Calculated properties

MgInF3 [Pm-3m] was studied in an estimate of the branch point (r²SCAN+rVV10), where its branch-point energy relative to the valence band maximum equals 1.09 eV.
SrCdAsF [P4/nmm] was studied in an estimate of the branch point (r²SCAN+rVV10), where its branch-point energy relative to the valence band maximum equals -0.13 eV.
Within an estimate of the branch point (r²SCAN+rVV10), Mg3Al2SnTe8 [P-4] is found to have a branch-point energy relative to the valence band maximum of 0.85 eV.
In3ClF2 [P4/nmm] was studied in an estimate of the branch point (r²SCAN+rVV10), where its branch-point energy relative to the valence band maximum equals -0.41 eV.
Within an estimate of the branch point (r²SCAN), PbHg3CdZn4Sn3O16 [P1] is found to have a branch-point energy relative to the valence band maximum of 2.17 eV.
Within an estimate of the branch point (r²SCAN+rVV10), TeO3 [Cmcm] is found to have a branch-point energy relative to the valence band maximum of 2.98 eV.
Hg5Al2Te8 [I-4m2] was studied in an estimate of the branch point (r²SCAN+rVV10), where its branch-point energy relative to the valence band maximum equals 0.50 eV.
Within an estimate of the branch point (r²SCAN), BiMgCdInO6 [R3] is found to have a branch-point energy relative to the valence band maximum of 2.76 eV.
Within an estimate of the branch point (r²SCAN+rVV10), Hg7CdGa16O32 [P-43m] is found to have a branch-point energy relative to the valence band maximum of 2.55 eV.
Sr2Cd2SbAsF2 [Pmma] was studied in an estimate of the branch point (r²SCAN+rVV10), where its branch-point energy relative to the valence band maximum equals -0.30 eV.
Mg4HgAl2Te8 [I-4m2] was studied in an estimate of the branch point (r²SCAN+rVV10), where its branch-point energy relative to the valence band maximum equals 1.09 eV.